Calculated properties

Task: estimate the RPBE on rescaled r2SCAN geometries result for cleavage through a sheet of Pt on Cu sites in the (111) plane of copper [Fm-3m] (Γ_Pt = 4.52 nm⁻² (1 per 4 primitive 2D cells), cell charge q = 0, cleaved between atomic planes spaced by 2.06 Å) (remark: not checked against measurements).
Answer: relaxed work of separation (both faces together) 2.20 J/m²

Task: estimate the RPBE on rescaled r2SCAN geometries result for cleavage on the (0001) plane of zirconium boride [P6/mmm] (isostructural with AlB2, split between atomic planes initially 1.78 Å apart, exposing Zr on one face and B on the opposite face) (remark: not checked against measurements).
Answer: relaxed work of separation (both faces together, in the 1×1 cell) 7.35 J/m², rigid work of separation (both faces together, unrelaxed) 7.53 J/m² and peak traction (in rigid separation, estimated at r2SCAN's peak opening) 44.2 GPa

Task: estimate the r2SCAN result for cleavage on the (101) plane of TiSi2 [Fddd] (C54 structure, axes b < a < c, cut between atomic planes 1.03 Å apart, with Si outermost on both sides) (remark: not checked against measurements).
Answer: relaxed work of separation (both faces together, in the 1×1 cell) 3.98 J/m², rigid work of separation (both faces together, unrelaxed) 4.28 J/m², peak traction (in rigid separation) 31.8 GPa, opening at the peak traction 0.6 Å and rigid work of separation per broken bond 0.54 eV

Q: What does r2SCAN give for cleavage on the (100) plane of molybdenum [Im-3m] (bulk interplanar distance at the cut d = 1.58 Å) (remark: not checked against measurements; r2SCAN probably overstates the clean faces' magnetism)?
A: The relaxed work of separation (both faces together, in the 1×1 cell) is 7.01 J/m², the rigid work of separation (both faces together, unrelaxed) is 7.61 J/m², the peak traction (in rigid separation) is 43.5 GPa, the opening at the peak traction is 0.68 Å and the rigid work of separation per broken bond is 0.79 eV.

Task: estimate the PBEsol on rescaled r2SCAN geometries result for cleavage on the (210) plane of aluminium [Fm-3m] (bulk interplanar distance at the cut d = 0.89 Å) (remark: not checked against measurements).
Answer: relaxed work of separation (both faces together, in the 1×1 cell) 2.41 J/m², rigid work of separation (both faces together, unrelaxed) 2.47 J/m² and peak traction (in rigid separation, estimated at r2SCAN's peak opening) 12.6 GPa

Task: estimate the optB88-vdW on rescaled r2SCAN+rVV10 geometries result for cleavage on the (0001) plane of molybdenum(IV) sulfide [P63/mmc] (2H polytype, cleavage across the 3.10 Å gap between adjacent S planes) (remark: not checked against measurements).
Answer: relaxed work of separation (both faces together, in the 1×1 cell) 0.418 J/m², rigid work of separation (both faces together, unrelaxed) 0.418 J/m² and peak traction (in rigid separation, estimated at r2SCAN+rVV10's peak opening) 1.92 GPa

Task: estimate the r2SCAN+rVV10 on r2SCAN geometries result for cleavage on the (11-20) plane of lithium metaniobate [R3c] (LiNbO3-type structure, a corrugated cut whose sides interlock by 0.73 Å, with O outermost on both sides) (remark: not checked against measurements; a lower structure may be missing).
Answer: relaxed work of separation (both faces together, in the 1×1 cell) 2.81 J/m²

Task: estimate the r2SCAN+rVV10 on r2SCAN geometries result for cleavage on the (111) plane of CdTe [F-43m] (cut between atomic planes 2.84 Å apart, with Cd outermost on one side and Te on the other) (remark: not checked against measurements; may depend on the slab's thickness).
Answer: relaxed work of separation (both faces together, in the 1×1 cell) 1.586 J/m² and rigid work of separation (both faces together, unrelaxed) 1.778 J/m²

Task: estimate the RPBE on rescaled r2SCAN geometries result for cleavage on the (111) plane of ruthenium monoaluminide [Pm-3m] (cleaved with a step, in-plane cell dimensions 4.22 × 7.30 Å) (remark: not checked against measurements).
Answer: relaxed work of separation (both faces together, for the lowest structure found in r2SCAN) 4.95 J/m²

Task: estimate the PBEsol result for cleavage through a sheet of P on Co sites in the (0001) plane of cobalt metal [P63/mmc] (Γ_P = 4.78 nm⁻² (1 per 4 primitive 2D cells), cell charge q = 0, cleaved between atomic planes spaced by 1.98 Å) (remark: not checked against measurements).
Answer: relaxed work of separation (both faces together) 4.34 J/m²

Q: What does r2SCAN+rVV10 on r2SCAN geometries give for cleavage on the (11-20) plane of beryllium [P63/mmc] (cleaved with a step, in-plane cell dimensions 3.57 × 7.84 Å) (remark: not checked against measurements)?
A: The relaxed work of separation (both faces together, for the lowest structure found in r2SCAN) is 4.74 J/m².

Q: What does r2SCAN+rVV10 on rescaled PBEsol geometries give for cleavage through a sheet of Ge on Fe sites in the (110) plane of Fe [Im-3m] (4.55 Ge per nm² or 1 per 4 primitive cells of the plane, neutral cell, cut between atomic planes 1.97 Å apart) (remark: not checked against measurements)?
A: The relaxed work of separation (both faces together) is 5.04 J/m².

Q: What does PBEsol on rescaled r2SCAN geometries give for cleavage on the (110) plane of lithium fluoride [Fm-3m] (cleaved with a step, in-plane cell dimensions 3.99 × 5.64 Å) (remark: not checked against measurements)?
A: The relaxed work of separation (both faces together, for the lowest structure found in r2SCAN) is 1.204 J/m².

Task: estimate the r2SCAN result for cleavage on the (110) plane of tantalum(IV) carbide [Fm-3m] (cleaved with a step, in-plane cell dimensions 4.46 × 6.31 Å) (remark: not checked against measurements; may depend on the slab's thickness; r2SCAN probably overstates the clean faces' magnetism).
Answer: relaxed work of separation (both faces together, for the lowest structure found in r2SCAN) 5.08 J/m²

Task: estimate the r2SCAN result for cleavage on the (110) plane of NaCl [Fm-3m] (with a stepped cut in a cell of 5.60 × 7.92 Å) (remark: not checked against measurements).
Answer: relaxed work of separation (both faces together, for the lowest structure found in r2SCAN) 0.650 J/m²

Q: What does RPBE on rescaled r2SCAN geometries give for cleavage on the (111) plane of platinum dialuminide [Fm-3m] (CaF2-type, interlayer spacing 1.70 Å at the cut, Al termination on both faces) (remark: not checked against measurements)?
A: The relaxed work of separation (both faces together, in the 1×1 cell) is 2.06 J/m², the rigid work of separation (both faces together, unrelaxed) is 2.26 J/m² and the peak traction (in rigid separation, estimated at r2SCAN's peak opening) is 15.8 GPa.

Task: estimate the HSE06 on r2SCAN geometries result for cleavage on the (110) plane of boron nitride [F-43m] (interlayer spacing 1.28 Å at the cut, mixed B/N termination on both faces) (remark: not checked against measurements).
Answer: relaxed work of separation (both faces together, in the 1×1 cell) 6.01 J/m²

Task: estimate the r2SCAN result for cleavage on the (110) plane of MgO [Fm-3m] (with a stepped cut in a cell of 4.20 × 5.93 Å) (remark: not checked against measurements).
Answer: relaxed work of separation (both faces together, for the lowest structure found in r2SCAN) 3.72 J/m²

Q: What does r2SCAN give for cleavage through a sheet of Al on Rh sites in the (111) plane of metallic rhodium [Fm-3m] (Γ_Al = 4.0 nm⁻² (1 per 4 primitive 2D cells), cell charge q = 0, cleaved between atomic planes spaced by 2.19 Å) (remark: not checked against measurements)?
A: The relaxed work of separation (both faces together) is 4.49 J/m².

Q: What does PBEsol on rescaled r2SCAN geometries give for cleavage on the (110) plane of SiC [F-43m] (cut between atomic planes 1.54 Å apart, with Si and C outermost on both sides) (remark: not checked against measurements)?
A: The relaxed work of separation (both faces together, in the 1×1 cell) is 6.28 J/m², the rigid work of separation (both faces together, unrelaxed) is 7.81 J/m² and the peak traction (in rigid separation, estimated at r2SCAN's peak opening) is 55.8 GPa.

Task: estimate the r2SCAN result for cleavage on the (100) plane of gallia [C2/m] (β-Ga2O3 structure, b < c < a, β = 104°, cleaved between atomic layers 1.83 Å apart, both surfaces O-terminated) (remark: not checked against measurements).
Answer: relaxed work of separation (both faces together, in the 1×1 cell) 1.36 J/m², rigid work of separation (both faces together, unrelaxed) 1.817 J/m², peak traction (in rigid separation) 16.2 GPa, opening at the peak traction 0.38 Å and rigid work of separation per broken bond 1.00 eV

Task: estimate the r2SCAN+rVV10 on r2SCAN geometries result for cleavage on the (110) plane of barium difluoride [Fm-3m] (fluorite phase, cleavage across a 2.19 Å interlayer gap, exposing barium and fluorine on each face) (remark: not checked against measurements).
Answer: relaxed work of separation (both faces together, in the 1×1 cell) 1.182 J/m², rigid work of separation (both faces together, unrelaxed) 1.345 J/m² and peak traction (in rigid separation, estimated at r2SCAN's peak opening) 8.36 GPa

Q: What does r2SCAN give for cleavage on the (111) plane of C [Fd-3m] (cut between atomic planes 1.54 Å apart, reconstructed in a cell of 2.52 × 4.36 Å) (remark: not checked against measurements)?
A: The relaxed work of separation (both faces together, for the lowest structure found in r2SCAN) is 7.59 J/m².

Q: What does r2SCAN+rVV10 on r2SCAN geometries give for cleavage on the (001) plane of HfO2 [P21/c] (baddeleyite structure, axes a < b < c, β = 100°, cut between atomic planes 0.21 Å apart, with O outermost on both sides) (remark: not checked against measurements)?
A: The relaxed work of separation (both faces together, in the 1×1 cell) is 4.09 J/m², the rigid work of separation (both faces together, unrelaxed) is 5.45 J/m² and the peak traction (in rigid separation, estimated at r2SCAN's peak opening) is 39.8 GPa.

Q: What does PBEsol on rescaled r2SCAN geometries give for cleavage on the (110) plane of indium metal [I4/mmm] (body-centred tetragonal structure, cut between atomic planes 2.28 Å apart) (remark: not checked against measurements; in r2SCAN the structure is unstable, or nearly so, even before it's strained)?
A: The relaxed work of separation (both faces together, in the 1×1 cell) is 0.998 J/m², the rigid work of separation (both faces together, unrelaxed) is 0.999 J/m² and the peak traction (in rigid separation, estimated at r2SCAN's peak opening) is 5.58 GPa.

Task: estimate the r2SCAN+rVV10 on r2SCAN geometries result for cleavage on the (111) plane of niobium(IV) carbide [Fm-3m] (stepped fracture surface, in-plane cell vectors of 6.34 and 6.34 Å at 60° to each other) (remark: not checked against measurements).
Answer: relaxed work of separation (both faces together, for the lowest structure found in r2SCAN) 6.70 J/m²

Q: What does r2SCAN+rVV10 on r2SCAN geometries give for cleavage on the (100) plane of diplatinum silicide [I4/mmm] (interlayer spacing 1.97 Å at the cut, mixed Pt/Si termination on both faces) (remark: not checked against measurements)?
A: The relaxed work of separation (both faces together, in the 1×1 cell) is 4.00 J/m², the rigid work of separation (both faces together, unrelaxed) is 4.22 J/m² and the peak traction (in rigid separation, estimated at r2SCAN's peak opening) is 31.3 GPa.

Q: What does PBEsol on rescaled r2SCAN geometries give for cleavage on the (101) plane of nickel monosilicide [Pnma] (MnP-type, b < a < c, cleaved between atomic layers 0.71 Å apart, both faces Si-terminated) (remark: not checked against measurements)?
A: The relaxed work of separation (both faces together, in the 1×1 cell) is 4.04 J/m², the rigid work of separation (both faces together, unrelaxed) is 4.37 J/m² and the peak traction (in rigid separation, estimated at r2SCAN's peak opening) is 32.7 GPa.

Q: What does r2SCAN+rVV10 on r2SCAN geometries give for cleavage on the (100) plane of tantalum(III) nitride [Fm-3m] (interlayer spacing 2.20 Å at the cut, mixed Ta/N termination on both faces) (remark: not checked against measurements; in r2SCAN the structure is unstable, or nearly so, even before it's strained; may depend on the slab's thickness; r2SCAN probably overstates the clean faces' magnetism)?
A: The relaxed work of separation (both faces together, in the 1×1 cell) is 2.56 J/m².

Task: estimate the RPBE on rescaled r2SCAN geometries result for cleavage on the (111) plane of Al3Sc [Pm-3m] (L12 structure, cut between atomic planes 2.36 Å apart, with Al and Sc outermost on both sides) (remark: not checked against measurements).
Answer: relaxed work of separation (both faces together, in the 1×1 cell) 2.21 J/m², rigid work of separation (both faces together, unrelaxed) 2.34 J/m² and peak traction (in rigid separation, estimated at r2SCAN's peak opening) 16.3 GPa

Task: estimate the r2SCAN+rVV10 on r2SCAN geometries result for cleavage through a sheet of Ca on Ru sites in the (0001) plane of elemental ruthenium [P63/mmc] (Γ_Ca = 3.95 nm⁻² (1 per 4 primitive 2D cells), cell charge q = 0, cleaved between atomic planes spaced by 2.13 Å) (remark: not checked against measurements).
Answer: relaxed work of separation (both faces together) 4.19 J/m²

Task: estimate the r2SCAN+rVV10 on r2SCAN geometries result for cleavage on the (111) plane of titanium(IV) carbide [Fm-3m] (stepped fracture surface, in-plane cell vectors of 6.12 and 6.12 Å at 60° to each other) (remark: not checked against measurements; r2SCAN probably overstates the clean faces' magnetism).
Answer: relaxed work of separation (both faces together, for the lowest structure found in r2SCAN) 6.87 J/m²